cyclo[C(CHCH3)CHCHCHCH] adsorbed on Rh(111)
functional: optB88-vdW//rev-vdW-DF2
remark: the same calculation in rev-vdW-DF2 missed its lab check on binding energies
harmonic Gibbs free energy of adsorption at 10 Pa and 200 °C: -2.03 eV
harmonic Gibbs free energy of adsorption at 10 Pa and 300 °C: -1.73 eV
harmonic Gibbs free energy of adsorption at 10 Pa and 400 °C: -1.42 eV

adsorbed CH2NH on Ru(10-11)
functional: RPBE//rev-vdW-DF2
remark: the same calculation in rev-vdW-DF2 missed its lab check on binding energies
harmonic Gibbs free energy of adsorption at 10 Pa and 200 °C: -0.16 eV
harmonic Gibbs free energy of adsorption at 10 Pa and 300 °C: 0.12 eV
harmonic Gibbs free energy of adsorption at 10 Pa and 400 °C: 0.39 eV